We ran r2SCAN on PtPdNi2Si2 [P4mm] (-0.8% uniaxial strain along [001]) and found that its ab-plane electron-phonon resistivity at 300 K is 9.920 micro-ohm cm, its c-axis electron-phonon resistivity at 300 K is 12.35 micro-ohm cm, its dimensionless electron–phonon coupling λ_el-ph is 0.124 and its mean free path of electrons at 300 K is 26.41 nm. We ran r2SCAN on NbVN [P4/nmm] and found that its ab-plane electron-phonon resistivity at 300 K is 14.22 micro-ohm cm, its c-axis electron-phonon resistivity at 300 K is 51.19 micro-ohm cm, its dimensionless electron–phonon coupling λ_el-ph is 0.569 and its mean free path of electrons at 300 K is 6.042 nm. We ran r2SCAN on trigonal CGeSi2 [P3m1] (+2.4% (0001) biaxial strain, out-of-plane dimension fixed) (remark: doubtful) and found that its ab-plane electron-phonon resistivity at 300 K is 83.67 micro-ohm cm, its c-axis electron-phonon resistivity at 300 K is 182.1 micro-ohm cm, its dimensionless electron–phonon coupling λ_el-ph is 0.393 and its mean free path of electrons at 300 K is 6.011 nm. We ran PBEsol on tetragonal MoZr4 [I4/m] (fixed Ti4Mo cell) and found that its ab-plane electron-phonon resistivity at 300 K is 32.05 micro-ohm cm, its c-axis electron-phonon resistivity at 300 K is 23.51 micro-ohm cm, its dimensionless electron–phonon coupling λ_el-ph is 1.014 and its mean free path of electrons at 300 K is 2.668 nm. We ran r2SCAN on tetragonal Ga3InY4 [P4/mmm] and found that its ab-plane electron-phonon resistivity at 300 K is 27.53 micro-ohm cm, its c-axis electron-phonon resistivity at 300 K is 27.92 micro-ohm cm, its dimensionless electron–phonon coupling λ_el-ph is 0.327 and its mean free path of electrons at 300 K is 8.188 nm. We ran r2SCAN on hexagonal InZr3 [P63/mmc] and found that its ab-plane electron-phonon resistivity at 300 K is 89.39 micro-ohm cm, its c-axis electron-phonon resistivity at 300 K is 31.62 micro-ohm cm, its dimensionless electron–phonon coupling λ_el-ph is 0.283 and its mean free path of electrons at 300 K is 7.232 nm. We ran r2SCAN on tetragonal AuLaSi [I-4m2] and found that its ab-plane electron-phonon resistivity at 300 K is 65.69 micro-ohm cm, its c-axis electron-phonon resistivity at 300 K is 152.2 micro-ohm cm, its dimensionless electron–phonon coupling λ_el-ph is 0.496 and its mean free path of electrons at 300 K is 3.217 nm. We ran PBEsol on tetragonal AgPt [P4/mmm] (superlattice with 1/1 periodicity) and found that its ab-plane electron-phonon resistivity at 300 K is 5.788 micro-ohm cm, its c-axis electron-phonon resistivity at 300 K is 8.650 micro-ohm cm, its dimensionless electron–phonon coupling λ_el-ph is 0.292 and its mean free path of electrons at 300 K is 16.02 nm. When NbPt [P4/mmm] is calculated with r2SCAN, the ab-plane electron-phonon resistivity at 300 K is 10.12 micro-ohm cm, the c-axis electron-phonon resistivity at 300 K is 9.309 micro-ohm cm, the dimensionless electron–phonon coupling λ_el-ph is 0.339 and the mean free path of electrons at 300 K is 9.967 nm. We ran PBEsol on tetragonal CuRh3 [P4/mmm] (fixed IrRh3 cell) and found that its ab-plane electron-phonon resistivity at 300 K is 6.412 micro-ohm cm, its c-axis electron-phonon resistivity at 300 K is 8.159 micro-ohm cm, its dimensionless electron–phonon coupling λ_el-ph is 0.228 and its mean free path of electrons at 300 K is 9.556 nm. We ran r2SCAN on tetragonal NbW3 [P4/mmm] and found that its ab-plane electron-phonon resistivity at 300 K is 4.065 micro-ohm cm, its c-axis electron-phonon resistivity at 300 K is 4.170 micro-ohm cm, its dimensionless electron–phonon coupling λ_el-ph is 0.199 and its mean free path of electrons at 300 K is 24.13 nm. When tetragonal CuNi2Si [I4/mcm] (fixed PtNi2Si cell) is calculated with r2SCAN, the ab-plane electron-phonon resistivity at 300 K is 25.25 micro-ohm cm, the c-axis electron-phonon resistivity at 300 K is 10.94 micro-ohm cm, the dimensionless electron–phonon coupling λ_el-ph is 0.304 and the mean free path of electrons at 300 K is 7.017 nm. We ran PBEsol on tetragonal NiSn3Sr [I4mm] and found that its ab-plane electron-phonon resistivity at 300 K is 18.18 micro-ohm cm, its c-axis electron-phonon resistivity at 300 K is 25.04 micro-ohm cm, its dimensionless electron–phonon coupling λ_el-ph is 0.322 and its mean free path of electrons at 300 K is 10.09 nm. We ran PBEsol on TaSiP [P4/nmm] (on the lattice of TaSiAs) and found that its ab-plane electron-phonon resistivity at 300 K is 45.53 micro-ohm cm, its c-axis electron-phonon resistivity at 300 K is 55.49 micro-ohm cm, its dimensionless electron–phonon coupling λ_el-ph is 0.303 and its mean free path of electrons at 300 K is 6.668 nm. When CaTiCu2Ge [I-4m2] (on the lattice of CaTiIr2Ge) is calculated with PBEsol (remark: doubtful), the ab-plane electron-phonon resistivity at 300 K is 70.41 micro-ohm cm, the c-axis electron-phonon resistivity at 300 K is 210.3 micro-ohm cm, the dimensionless electron–phonon coupling λ_el-ph is 0.280 and the mean free path of electrons at 300 K is 4.125 nm. We ran r2SCAN on tetragonal AsNi5Zr [P4/mmm] and found that its ab-plane electron-phonon resistivity at 300 K is 36.77 micro-ohm cm, its c-axis electron-phonon resistivity at 300 K is 34.48 micro-ohm cm, its dimensionless electron–phonon coupling λ_el-ph is 0.194 and its mean free path of electrons at 300 K is 8.246 nm.